First-principles data

C9H18ClN (space group P2_1) / r²SCAN+rVV10 / electron mass (at 4° from [10−1]): 0.88 m_e / electron mass (along b): 1.2 m_e / electron mass (at 19° from [101]): 3.0 m_e